Simulation summary

We ran MACE-MPA-0 (machine-learned potential) on CaPtAl (P4/nmm) and found that its lowest zone-center optical phonon frequency (negative if imaginary) is 81.64 cm-1. We ran DFT (r2SCAN) on a tetragonal Ba2CaReO6(100) slab (film 11.8 angstroms in thickness) and found that its average nearest-neighbour interatomic distance is 2.116 angstrom, its film thickness (nucleus to nucleus) is 11.15 angstrom and its shortest interatomic contact is 1.788 angstrom.